We ran DD-r2SCAN on Nb on Hf's site next to Si on Hf's site in monoclinic HfO2 in P21/c (net spin 1 μB at charge +2 and 0 μB at charge +1) (remark: the same atoms are lower as another defect; such barriers missed their lab check, and real ones can be far lower) and found that its classical electron capture barrier at charge +2 from the configuration coordinate diagram is 2.47 eV.

We ran DD-r2SCAN on Fe at the Hf position (FeHf) in HfZrO4 in Pc (spin-polarized, total moment 4 μB at charge state +2 and 5 μB at charge state +1, not the lowest-energy structure but a metastable one at charge state +2) (remark: the same atoms are lower as another defect; may be a broken-symmetry spin state; the spin is unsure; the host also self-traps holes; from an extrapolated curve; such barriers missed their lab check, and real ones can be far lower) and found that its E_b,p (classical, CC diagram, q = +1 before capture) is 0.03 eV and its Marcus barrier for hole capture in charge state +1 is 0.04 eV.

When C at the Al position (CAl) in α-Al2O3 in R-3c (N↑ − N↓ equivalent to 2 μB at q = +3 and 1 μB at q = +2) is calculated with HSE06 (remark: such barriers missed their lab check, and real ones can be far lower), the E_b,p (classical, CC diagram, q = +2 before capture) is 0.21 eV.